When the elementary step CH3NCH* + * → CH2NCH* + H* on TaSi2(10-12) with Si termination is calculated with harmonic transition-state theory on rev-vdW-DF2 (remark: this method missed its lab check on barriers; the surface itself rearranges), the log10(k_rev/s⁻¹) at 300 °C, per site at unit coverages is 2.4.

We ran ωB97M-V//ωB97X-D3(BJ) on gaseous SiBrI (name: bromoiodosilylene) and found that its silicon 3p content of the orbital containing the added electron in the relaxed negative ion is 82 %, its iodine 5p content of the orbital containing the added electron in the relaxed negative ion is 8 %, its bromine 4p content of the orbital containing the added electron in the relaxed negative ion is 7 % and its root-mean-square radius of the excess electron's orbital at the optimized anion geometry is 2.0 Å.

When an In atom (bonded to 5 O; to 6 O without the defect; 2.69 Å from the defect) at an O vacancy (charge 0; the missing O was bonded to 1 In, 1 Ga and 2 Zn; nearest metals Ga at 1.5 Å, Zn at 1.5 Å, Zn at 2.3 Å, In at 2.7 Å and Ga at 3.4 Å) in amorphous In-Ga-Zn-O (In:Ga:Zn = 1:3:2) is calculated with LAK on r²SCAN geometries (remark: such values missed their lab check, which had only other elements; a learned potential made the glass), the C_Q (e²qQ/h) of ¹¹⁵In is 308 MHz.

When the surface reaction CH3NH* → CH2NH* + H* on the Al-terminated γ-TiAl(110) surface is calculated with rev-vdW-DF2, the d_TS(C-H), breaking bond is 1.60 Å, the magnitude of the TS imaginary frequency with the slab atoms held fixed is 1057 cm-1, the net adsorbate charge at the transition state from Bader analysis is -1.32 e and the ΔE_ZPE‡ for the forward reaction is -0.20 eV.

We ran optB88-vdW//r²SCAN+rVV10 on the reaction O-[C8H11O2Si]* + Hf(NMe2)4 → O-Hf(NMe2)3* + [C8H11O2Si]NMe2 (Hf(NMe2)4 = tetrakis(dimethylamido)hafnium) at a full inhibitor layer of trimethoxy(phenyl)silane (bound by SiPh(OMe)3 + H* → SiC8H11O2* + CH4O; 2.1 per nm²) on amorphous SiO2 surface bearing 4.1 OH groups per nm² (1.45 nm² of surface per supercell) (remark: not checked against measurements; one patch of a glass that a learned potential made; the slab has a lower form) and found that its ΔE_TS (vs. separated reactants) is 0.43 eV, its activation energy E_a referenced to the adsorbed state is 1.57 eV, its reaction energy from the separated reactants to the adsorbed products is -0.33 eV and its reaction energy including product desorption, relative to the separated reactants is -0.36 eV.

When gaseous OF (name: oxygen monofluoride) is calculated with r²SCAN-D4//ωB97X-D3(BJ), the ionization energy (adiabatic) is 12.52 eV.

When an O atom (bonded to 1 In and 2 Ga; 3.30 Å from the defect) at an O vacancy (charge 0; the missing O was bonded to 3 In and 1 Ga; nearest metals Ga at 1.6 Å, In at 1.8 Å, In at 2.4 Å, In at 2.7 Å and In at 3.4 Å) in amorphous In-Ga-Zn-O (In:Ga:Zn = 3:1:1) is calculated with HSE06 on r²SCAN geometries (remark: such values missed their lab check; a learned potential made the glass), the nuclear quadrupole coupling constant C_Q of ¹⁷O is 5.78 MHz.

We ran B2GP-PLYP-D3(BJ)//ωB97X-D3(BJ) on dissociative attachment of an electron to an isolated Ir(SiH3) molecule yielding SiH3⁻ and atomic Ir (remark: not checked against measurements) and found that its minimum energy thermochemically required for the reaction at 0 K is 1.89 eV.

When Sn cluster with 4 atoms on Co(0001) (most stable three-dimensional or standing geometry) is calculated with RPBE, the smallest Sn-Sn separation within the cluster is 2.98 Å, the nearest-neighbor distance to a surface Co atom is 2.50 Å, the net atomic charge summed over the cluster, Bader method is 0.51 e, the Σm_Hirshfeld over the cluster atoms (spin only) is 0.3 μB and the E_adh (vs. isolated cluster at its as-adsorbed geometry, positive if bound) is 6.18 eV.

We ran r²SCAN+rVV10 on a C atom (in C4O4W; bonded to O and W, and to 3 Rh of the surface) of reacted W(CO)6 (split into C4O4W (on Rh) and 2 × CO (on Rh)) on bare Rh(111) slab (θ = 1.01 nm⁻²) (remark: other products may be lower) and found that its internuclear distance of the carbon-oxygen bond is 1.21 Å, its internuclear distance of the carbon-tungsten bond is 2.08 Å, its d_min(C_ads–Rh_surf) is 2.16 Å, its d_max(C–Rh) to the surface is 2.43 Å and its vertical distance above the highest heavy atom of the adsorbate-free surface is 1.8 Å.

When the gas-phase ion-pair formation e⁻ + FeCl3 → FeCl2⁺ + Cl⁻ + e⁻ is calculated with B2GP-PLYP-D3(BJ)//ωB97X-D3(BJ) (remark: not checked against measurements), the minimum energy thermochemically required for the reaction at 0 K is 8.93 eV.

We ran transition-state theory on HSE06-D3(BJ)//r²SCAN+rVV10 on the reaction O-H* + HfCl4 → O-HfCl3* + HCl at a full inhibitor layer of 2,2,6,6-tetramethyl-3,5-heptanedione (enol) (bound by Hthd + OH* → C11H19O2* + H2O; 1.7 per nm²) on amorphous HfO2 surface bearing 6.7 OH groups per nm² (1.19 nm² surface unit cell, gas-phase pressure of 10 Pa) (remark: not checked against measurements; a surface atom is drawn up, over an unknown barrier; an unconfirmed saddle; one patch of a glass that a learned potential made; with estimated vibrations) and found that its base-10 logarithm of the per-site net rate in s⁻¹ at 150 °C, assuming no competing reactions is -6.2, its base-10 logarithm of the per-site net rate in s⁻¹ at 250 °C, assuming no competing reactions is -5.2 and its base-10 logarithm of the per-site net rate in s⁻¹ at 350 °C, assuming no competing reactions is -4.6.